r2SCAN meta-GGA gives WFeGe (No. 216) an E_form of 0.04 eV atom⁻¹.

DFT (PBEsol) predicts that Mo3O3N (No. 176) has an E_form of -1.35 eV atom⁻¹.

r2SCAN meta-GGA gives MgMo2O7 (Pa-3) an E_form of -2.31 eV atom⁻¹.

r2SCAN+rVV10 predicts that HfTi2B6 (No. 191) has an E_form of -1.10 eV atom⁻¹.

r2SCAN meta-GGA gives ScTi4Si2N8 (No. 166) an E_form of -1.69 eV atom⁻¹.

r2SCAN meta-GGA gives Nb2MoSe (No. 99) an E_form of -0.44 eV atom⁻¹.

r2SCAN+U gives CaCuPt2O6 (No. 12) an E_form of -1.30 eV atom⁻¹.

r2SCAN+rVV10 predicts that Ba3NTe (Pm-3m) has an E_form of -1.11 eV atom⁻¹.

r2SCAN+rVV10 gives Si2Te3 (No. 162) an E_form of -0.07 eV atom⁻¹. As measured, Si2Te3 (P-31c) has a formation enthalpy of -18.6 kcal/mol (298 K).

DFT (PBEsol) gives Pt4ZnSi3 (No. 31) an E_form of -0.71 eV atom⁻¹.

HSE06 hybrid DFT predicts that Na2LaAg(BO3)2 (P21/c) has an E_form of -2.33 eV atom⁻¹.

r2SCAN meta-GGA gives tetrataenite (FeNi) an E_form of -0.10 eV atom⁻¹.